Simulation summary

compound & system & method & remark & result \\
\hline
SnS-type SiTe monolayer & relaxed from a polar start & DFT-r2SCAN & not checked against measurements; another form is lower than the polar one & lattice constant along the armchair direction 4.390 angstrom; zigzag lattice parameter azz 4.073 angstrom; separation of the two outermost atomic planes 2.84 angstrom; polar shift of the metal sublattice along the armchair direction 0.389 angstrom \\
one monolayer of Si2SeTe in the SnS structure type, oriented with Si,Se above and Si,Te below & relaxed from a polar start & DFT-r2SCAN & not checked against measurements; another form is lower than the polar one & lattice constant along the armchair direction 4.810 angstrom; zigzag lattice parameter azz 3.774 angstrom; separation of the two outermost atomic planes 2.57 angstrom; polar shift of the metal sublattice along the armchair direction 0.662 angstrom; V(top vacuum) − V(bottom vacuum) -0.139 V \\